First-principles data

bare Ru(0001) surface, bis(ethylcyclopentadienyl)ruthenium adsorbed on a full inhibitor layer of benzenethiol (bound by PhSH → C6H5S* + ½ H2; 1.9 per nm²), cell footprint 1.57 nm²
functional: r2SCAN+rVV10
shortest H(molecule)–H(inhibitor) distance: 2.07 Å
precursor Ru height relative to the top of the undisturbed layer (highest heavy atom): 4.1 Å
Bader net charge of the adsorbate: 0.00 e

bare Cu(111) surface, bis(ethylcyclopentadienyl)ruthenium adsorbed on a full inhibitor layer of butylsilane (bound by SiH3(nBu) → SiC4H11* + ½ H2; 6.1 per nm²), cell footprint 1.48 nm²
functional: r2SCAN+rVV10
shortest H(molecule)–H(inhibitor) distance: 2.18 Å
precursor Ru height relative to the top of the undisturbed layer (highest heavy atom): 4.2 Å
Bader net charge of the adsorbate: 0.00 e